Computed values

At the r²SCAN+rVV10 level, the reaction SiH3(NiPr2) → SiH2(NiPr2)* + H* (SiH3(NiPr2) = (diisopropylamino)silane) at a full inhibitor layer of aniline (bound by aniline → C6H6N* + ½ H2; 2.7 per nm²), less one molecule per cell, on bare W(110) (1.48 nm² cell) shows a reacting Si-H distance at the transition state of 1.90 Å, a reacting Si-W distance at the transition state of 2.60 Å and a reacting H-W distance at the transition state of 2.35 Å.
At the transition-state theory on rev-vdW-DF2//r²SCAN+rVV10 level, H2 adsorbed on TiN(111), with a full layer of O in the places of the next N, and H on one O in three, carrying the product of O-H* + Mo(MeCp)(CO)2(NO) → O-Mo(CO)2(NO)* + MeCpH (0.93 nm² supercell, gas pressure 10 Pa) (remark: not checked against measurements) shows a log10 of the equilibrium fractional coverage by the intact molecule, ignoring reactions (250 °C) of -7.6.